DFT results

crystal; theory; Ec − EF at the interface [eV]
Zn(0001) on CeO2(111) (fluorite structure); r2SCAN+rVV10 with HSE06 band edges; 0.84
Ti-terminated PbTiO3(100) (tetragonal perovskite structure)/Cd(0001) interface; r2SCAN+rVV10 with HSE06 band edges; 0.55